Simulation summary

We ran DFT-PBEsol on the (010) orthorhombic MgVO₃ surface [Cmcm, No. 63] (10.1 Å thick layer) and found that its ionization potential is 4.5 eV.
When the (101) tetragonal Tl₂MnCl₂Br₄ surface [I4/mmm, No. 139] (22.8 Å thick layer) is calculated with DFT-r2SCAN, the ionization potential is 6.8 eV.
When the (010) orthorhombic YbBr₂ surface [Pnnm, No. 58] (10.2 Å thick layer) is calculated with DFT-r2SCAN (remark: 4f levels left out), the ionization potential is 7.7 eV.
When the (11-20) rhombohedral Ga₄BAs₃Sb₂ surface [R3m, No. 160] (4.0 Å thick layer) is calculated with vdW-DF3-opt2, the ionization potential is 5.3 eV.
When the (10-11) rhombohedral CaHfO₃ surface [R-3, No. 148] (9.1 Å thick layer) is calculated with DFT-HSE06, the ionization potential is 6.1 eV.
We ran DFT-HSE06 on the (010) surface of Cd2OS [Cm] (5.8 Å film) and found that its ionization potential is 6.3 eV.
We ran DFT-r2SCAN on a 2D slab of HfZrS₂Te₂ and found that its ionization potential is 5.2 eV.
When the (010) monoclinic Ga₅AlN₃Sb₃ surface [Cm, No. 8] (11.1 Å thick layer) is calculated with DFT-r2SCAN, the ionization potential is 5.0 eV.
We ran DFT-HSE06 on the (110) cubic Fr₂ScAgCl₆ surface [Fm-3m, No. 225] (14.7 Å thick layer) and found that its ionization potential is 7.7 eV.
We ran DFT-r2SCAN on the (100) monoclinic EuTiO₃Cl surface [C2/m, No. 12] (9.3 Å thick layer) and found that its ionization potential is 6.0 eV.
When the (100) monoclinic BaSnNb₂O₈ surface [C2/m, No. 12] (9.0 Å thick layer) is calculated with r2SCAN+SOC, the ionization potential is 6.2 eV.
We ran PBEsol+D3 on a sheet of Bi2Sb4S4Te5 [Cm] (2 layers) and found that its ionization potential is 4.9 eV.
When a sheet of CdAt2 [R-3m] (1 layer) is calculated with TASK, the ionization potential is 6.1 eV.
When the (100) tetragonal GaAl₄As₂Sb₃ surface [I-4m2, No. 119] (6.3 Å thick layer) is calculated with HISS, the ionization potential is 5.5 eV.
We ran LAK on a 2D slab of PtS₂ and found that its ionization potential is 6.8 eV.
When the (11-20) surface of LaScO3 [P-6m2] (14.8 Å film) is calculated with DFT-HSE06, the ionization potential is 5.7 eV.
When the (010) monoclinic CuCd₂InSe₄ surface [Cm, No. 8] (10.5 Å thick layer) is calculated with r2SCAN+D3(BJ), the ionization potential is 5.0 eV.
When the (11-20) surface of In3Al2PSb4 [R3m] (6.6 Å film) is calculated with PBEsol+D3, the ionization potential is 4.9 eV.
We ran r2SCAN+SOC on the (110) orthorhombic Cu₂HgGeSe₂Te₂ surface [Fmm2, No. 42] (8.9 Å thick layer) and found that its ionization potential is 4.9 eV.
We ran r2SCAN+rVV10 on the (010) surface of RuBiSb [P21/c] (6.8 Å film) and found that its ionization potential is 4.6 eV.
We ran DFT-PBEsol on the (100) surface of Zn2SnGeAs4 [I-4] (14.4 Å film) and found that its ionization potential is 5.0 eV.
We ran DFT-r2SCAN on a 2D slab of monoclinic Nb₂Sn₃S₇Se₃ [Cm, No. 8] (1 ML) and found that its ionization potential is 5.7 eV.
When the (010) monoclinic Al₂O₃ surface [P2₁/c, No. 14] (12.0 Å thick layer) is calculated with mBEEF, the ionization potential is 7.8 eV.
We ran HISS on the (100) surface of MgCu2GeSe4 [I-42m] (8.6 Å film) and found that its ionization potential is 6.4 eV.